Crystal & Case & Theory & Remark & Result \\
\hline
free-standing (111) slab of polar orthorhombic (Pca21) Hf0.5Zr0.5O2 with 5 cation layers & polar axis c, Hf and Zr in alternate planes, with 1 × (O²⁻ added on the positive face and O²⁻ taken off on the negative face) per 45 Å² cell & r2SCAN+rVV10 & not checked against measurements; it may have no barrier to the lower form; only metastable; the k-mesh can miss a band edge & ionization potential (IP) on the positive-polarization side 7.76 eV; ionisation energy at the polarisation's negative face 4.82 eV; electron affinity of the positive polar surface 4.95 eV; χ (P⁻ surface) 2.01 eV; computed electronic band gap (counting any surface states) 2.81 eV \\
free-standing (010) slab of polar orthorhombic (Pca21) HfO2 with 6 cation layers & P ∥ c, 2 × (O → 2 F) per face, 26 Å² cell & one-shot HSE06 on r2SCAN+rVV10 orbitals and geometries & this method missed its lab check; the k-mesh can miss a band edge & bulk-referenced ionization potential (average of the two surfaces) 8.43 eV \\
substrate-free ZrO2 film 8 cation layers thick, cut parallel to the (001) plane of the monoclinic P21/c crystal & 2 F in place of one O, substitution density 2 per 27 Å² on each surface & r2SCAN+rVV10 & not checked against measurements; the k-mesh can miss a band edge & VBM depth below the mean vacuum level of the two faces 9.40 eV; mean of the top- and bottom-surface EAs 5.16 eV; computed electronic band gap (counting any surface states) 4.24 eV \\
freestanding anatase (I41/amd) TiO2 (001) slab with 6 cation layers & double-sided adsorption, 6 H2O per side per (2×2) cell of 57 Å² & r2SCAN+rVV10 & the same calculation in HSE06 missed its lab check; some molecules are loosely bound and turn easily; sensitive to the arrangement of H; the k-mesh can miss a band edge & ionisation potential from the bulk valence band maximum at the higher-vacuum-level face 6.33 eV; IP (bulk VBM, lower-vacuum-level side) 6.27 eV \\